First-principles data

When a-Be<sub>0.6</sub>Zr<sub>0.4</sub>O<sub>1.4</sub> on GaN is calculated with dielectric-dependent PBE0 (remark: a learned potential made the glass), the computed band gap of the dielectric is 6.448 eV. We ran r2SCAN+rVV10 on Ba<sub>2</sub>OTe(001)/Ga<sub>2</sub>AsP(001) [zincblende (100)] and found that its interfacial work of separation is 0.53 J/m2, its shortest interatomic distance across the interface is 2.66 angstrom and its interface dipole is -1.39 eV.